Calculated properties

According to r2SCAN+U, GeVMoO6 in Pc has a mean spins with what they induce (V) of 1 μB and a mean spins with what they induce (Mo) of 2 μB.
At the r²SCAN level, cadmium germanium nitride in I-42d shows a gap slope with pressure of 30.0 meV/GPa, a theoretical gap slope with log volume of -4.87 eV, a theoretical least direct gap slope with log volume of -4.87 eV and a hydrostatic bulk modulus of 162 GPa.
According to r2SCAN shifted to the HSE06 gap, HfSc3Ag3S8 in C2/m has a refractive index at long wavelengths of 2.63, an electronic permittivity of 6.93, a refractive index at 589 nm of 2.88, a birefringence at long wavelengths of 0.107, a birefringence at 589 nm of 0.131 and an onset of direct absorption at 1 per μm of 2.55 eV.
According to r2SCAN+U, copper(II) metavanadate in C2/c has a quadrupole coupling size (V) of 3.63 MHz and a highest NQR line (V) of 0.695 MHz.
At the r2SCAN+rVV10 level, C10H9NO4 in P-1 shows a mean Bader basin volume (C) of 9.8 Å³, a mean Bader basin volume (H) of 5.3 Å³, a mean Bader basin volume (O) of 16.3 Å³ and a mean Bader basin volume (N) of 6.7 Å³.
At the r2SCAN shifted to the HSE06 gap level, Cu3RbS2 in C2/m shows a refractive index at long wavelengths of 2.60, an electronic permittivity of 6.74, a refractive index at 589 nm of 2.95, a birefringence at long wavelengths of 0.192, a birefringence at 589 nm of 0.379 and an onset of direct absorption at 1 per μm of 1.67 eV.
At the GW (G₀W₀@r2SCAN) level, TmNaS2 in R-3m (remark: 4f levels left out) shows a theoretical band gap of 4.11 eV.
At the r²SCAN level, SnRuCoMg in F-43m shows a volume of 15.0 Å³/atom.
At the r²SCAN level, Zn3Pd6Sc in P21/m shows a states at the Fermi level of 0.26 per eV per atom.
At the r²SCAN level, pyrite copper disulphide shows an interband ε2 (3 eV) of 5.7 and an interband ε2 (5 eV) of 3.6.
At the r²SCAN level, Co3VHf2 in R-3m shows a quadrupole coupling size (V) of 0.137 MHz, a highest NQR line (V) of 0.029 MHz, a field gradient Vzz (Co) of -2.98 ×10²¹ V/m², a field gradient's asymmetry (Co) of 0.87, a quadrupole coupling size (Co) of 30.2 MHz and a highest NQR line (Co) of 5.94 MHz.
At the r²SCAN level, CaScIn2 in P4/mmm shows an interband ε2 (0.5 eV) of 12, an interband ε2 (0.75 eV) of 27, an interband ε2 (1 eV) of 22, an interband ε2 (1.25 eV) of 23, an interband ε2 (1.5 eV) of 21 and an interband ε2 (2 eV) of 25.